DFT results

Formula	Space group	measured	Theory	Result
CsNaZrTe3	Cmcm	-	HSE06	computed lowest direct bandgap 0.81 eV
TaCsB₂O₆	Cm, no. 8	-	HSE06	computed lowest direct bandgap 5.34 eV
ThH₂Br₂	P6₃mc, no. 186	-	HSE06	computed lowest direct bandgap 3.68 eV
Si3Cl4F4	Cc	-	HSE06	computed lowest direct bandgap 2.94 eV
KGeI3	Pna21	-	HSE06	computed lowest direct bandgap 2.17 eV
3R-tungsten disulfide	R3m, no. 160	smallest direct gap 2.06 eV (3R, 77 K, A exciton transition energy, exciton binding not added)	HSE06	computed lowest direct bandgap 2.32 eV
RbSeCN	Cm, no. 8	-	HSE06	computed lowest direct bandgap 4.78 eV
LaAgTiO4	P4/nmm	-	HSE06	computed lowest direct bandgap 3.30 eV
ZrSn₂O₆ (zirconium tin oxide)	Pnnm, no. 58	-	HSE06	computed lowest direct bandgap 3.61 eV
YAgO₂ (yttrium silver oxide)	P6₃/mmc, no. 194	-	HSE06	computed lowest direct bandgap 3.17 eV; calculated density 6.65 g/cc; energy relative to the most stable decomposition products 152 meV atom⁻¹
GaAgSiSe₄	P222₁, no. 17	-	HSE06	computed lowest direct bandgap 2.54 eV
silicon disulfide	P4̄m2, no. 115	-	HSE06	computed lowest direct bandgap 3.16 eV